Within r²SCAN+rVV10, the reaction O-H* + AlMe2(OiPr) → O-AlMe(OiPr)* + CH4 (first ligand exchange) on Si(100)-2×1 saturated with coadsorbed OH and H (one pair per dimer, all OH on one side of the row) (simulation cell of area 1.18 nm²) is found to have a ΔZPE‡ relative to the adsorbed pre-reaction complex of -0.10 eV, a zero-point energy correction to the transition-state energy relative to the separated reactants of -0.03 eV, a ZPE(adsorbed pre-reaction complex) − ZPE(separated reactants) of 0.07 eV and a zero-point energy correction to the reaction energy (separated reactants to separated products) of 0.05 eV. Within r²SCAN+rVV10, the etch step *Zr + *NH2 + HF(g) → *Zr-F + NH3(g) (HF turning NH2 into NH3; once the site has reacted with 2 HF) on clean ZrN(100) (cell area 1.36 nm²) is found to have a change in zero-point energy from the adsorbed state to the transition state of -0.03 eV, a zero-point energy correction to the transition-state energy, relative to the separated reactants of 0.05 eV, a zero-point energy change upon adsorption prior to reaction of 0.08 eV and a zero-point energy correction to the reaction energy, from separated reactants to separated products of 0.02 eV. The reaction O-Ni(dmap)* + H2O → O-Ni(OH)* + Hdmap (co-reactant's ligand exchange; following O-H* + Ni(dmap)2 → O-Ni(dmap)* + Hdmap; the grafted Ni is bonded to one O of the surface; dmap = 1-dimethylamino-2-propoxo) on hydroxylated α-cristobalite SiO2(101) with 4.9 single silanols per nm² (surface supercell of 1.63 nm²) was studied in r²SCAN+rVV10 (remark: the reference surface isn't in its lowest form; the reference surface relaxed to a lower form), where its ΔE_ZPE of the intrinsic activation barrier (adsorbed state → TS) equals -0.12 eV, its zero-point energy correction to the transition-state energy relative to the separated reactants equals 0.01 eV, its ZPE shift of the initial-state adsorption energy (before reaction) equals 0.13 eV and its zero-point energy correction to the reaction energy from the separated reactants to the separated products equals 0.06 eV. Within r²SCAN+rVV10, the ligand transfer F* + CH3OH → OCH3* + HF, which hands OCH3 to a top Zr atom (originally bonded to 6 F) on (100)-oriented β-ZrF4 surface (cell area 1.54 nm²) (remark: the saddle may be that of another motion) is found to have a change in zero-point energy from the adsorbed state to the transition state of -0.10 eV and a zero-point energy correction to the transition-state energy, relative to the separated reactants of 0.00 eV.